- LaPdIn4 [Cmcm]: RPBE DFT-RPBE CO adsorption energy -0.68 eV, DFT-RPBE COOH adsorption energy -0.68 eV, E_ads(CO) − E_ads(COOH) (RPBE) 0.00 eV
- Mo2Cr3C2 [C2/m]: r2SCAN meta-GGA cell volume per atom 10.5 Å³ per atom